First-principles data

| Compound | Space group | System | Theory | Remark | Result | experimental value |
|---|---|---|---|---|---|---|
| BaCu | #194 | spin-orbit: if heavy | DFT-r2SCAN | - | ρ(300 K) for 8 nm × 8 nm wire (r2SCAN, SOC-corrected where applicable) 50.4 μΩ cm | - |
| copper niobate | #16 | - | r2SCAN+U | - | density ρ 5.35 g/cm³; ΔE vs. competing phases 13 meV atom⁻¹ | CuNb2O6 (phase not stated): density 5.6 g/cm³ |
| Be2Zn7As6 | P-1 | - | DFT-r2SCAN | - | cell volume per atom 19.0 Å3/atom | - |
| Ca2La(O2)2F3 | #63 | - | DFT-HSE06 | - | calculated minimum vertical gap between the valence and conduction bands 5.75 eV | - |
| (310) Sn4GeSbI surface | #119 | - | DFT-r2SCAN | perhaps lowered by a distortion | γ_surf 0.38 J m⁻² | - |
| orthorhombic dicalcium silicide | - | - | DFT-r2SCAN | - | compression modulus 39 GPa | - |
| Mg2TeS | Pna21 | - | r2SCAN+rVV10 | - | total (electronic + ionic) dielectric constant 7.2 | - |
| TiNb6Al | #166 | - | DFT-PBEsol | - | cell volume per atom 17.1 Å3/atom | - |
| Li2MgZr3Se6 | I41/amd | - | a learned potential, on a structure that the potential relaxed and DFT didn't | - | volume of the MLFF-optimized structure without DFT optimization 19.53 Å3/atom; E_f (MLIP energy and geometry, not DFT-relaxed) -1.440 eV per atom; MLIP energy above competing phases (MLIP-relaxed structure, no DFT relaxation) 119 meV atom⁻¹ | - |
| Pr2CuSn4 | Pnma | wavelength: 633, thickness: 10 | DFT-PBEsol | - | ⟨σ_abs⟩/V over the 400–700 nm band for a small sphere in H₂O 14.0 μm² per μm³; ⟨σ_abs⟩/V over the 700–1350 nm band for a small sphere in H₂O 4.6 μm² per μm³; average interband ε2 from 800 to 2500 nm 43.6 | - |
| GaGeAsTe | #160 | temperature: 300, bands: hse06, carriers: electrons, doping: 19 | strained cells' stresses (r2SCAN+rVV10) | - | longitudinal modulus M passed to AMSET 61 GPa | - |
| LiCr(CO3)2 | R-3 | (0001) surface | r2SCAN+U | may be polar | γ_surf 1.10 J m⁻² | - |
| TiV4MoSi2 | P-4m2 | - | DFT-r2SCAN | - | compression modulus 202 GPa | - |
| Re2AlSi2 | #139 | - | vdW-DF-cx | - | density ρ 11.30 g/cm³; ΔE vs. competing phases 44 meV atom⁻¹; electronic DOS g(EF) 0.59 per eV per atom | - |
| Cs4Au3Cl | #139 | - | DFT-r2SCAN | - | magnetic moment 0.00 Bohr magnetons per atom | - |
| (100) Cu6Sn4Si6P12S surface | #217 | - | DFT-r2SCAN | - | γ_surf 0.96 J m⁻² | - |